Simulation summary

- Ba₂LaI₂Br₅ [P2₁/m]: a learned potential, harmonic, on a structure that the potential relaxed and DFT didn't MLIP-predicted lowest ω_opt(Γ) (< 0 if imaginary) 11 1/cm, MLIP highest zone-center phonon frequency without the non-analytical correction 157 1/cm, lowest phonon frequency at cell-doubling wavevectors from a machine-learning potential (negative if imaginary) 10 1/cm, highest phonon frequency from a machine-learned interatomic potential 165 1/cm, ⟨ωph⟩ (ML potential) 91 1/cm, zero-point vibrational energy (ZPVE) from a machine-learning interatomic potential 16.9 meV per atom
- CaHgSi [P6̄2m]: PET-OMAD (∂P/∂T)_V at 300 K (MLIP) 3.24 MPa/K
- monoclinic K₂TeCl₆: r2SCAN+rVV10 theoretical density 2.72 g/cm³, decomposition energy ΔEd (compound minus competing phases) -60 meV per atom, cohesion energy 2.88 eV/atom; vs expt.: K2TeCl6 (phase not stated): density = 2.68 g/cm³
- KPd₃Bi₄ [P3̄m1]: r2SCAN+rVV10, from the Fermi surface average unscreened plasma frequency 4.03 eV
- TlCuMnS2 [I-4m2]: r2SCAN theoretical density 6.24 g/cm³, decomposition energy ΔEd (compound minus competing phases) -13 meV per atom, cohesion energy 3.70 eV/atom
- Ti₂MoGeC₂ [P6₃/mmc]: r2SCAN formation energy from the elements -0.6 eV/atom
- Mg₃Ti₂B₂O₄ [R3̄m]: r2SCAN mean atomic volume 9 Å³/atom
- Li₅VO₂F₄ [P3̄m1]: HSE06 formation energy from the elements -2.9 eV/atom